Computed values

[rev-vdW-DF2] parallel bilayer of MoSi2N4 in AbBcBbA AbBcBbA stacking, under a vertical pressure of 8 GPa, sites lettered from the bottom, anions in capitals (remark: not checked against measurements): energy (enthalpy) relative to AbBcBbA BcCaCcB stacking = 211.77 meV per unit cell, interlayer spacing between the facing atomic planes = 2.981 Å